First-principles data

PBEsol run on c-boron phosphide, point defect O_P, uncharged, spin magnetic moment 1 μ_B (remark: from a small supercell, whose images affect the defect strongly) finished: on-site IFC of O (softest axis) = 7.8 eV/Å², on-site force constant of O along the intermediate principal axis = 14.7 eV/Å², maximum principal value of the onsite force-constant tensor Φ_ii of the oxygen atom = 14.7 eV/Å²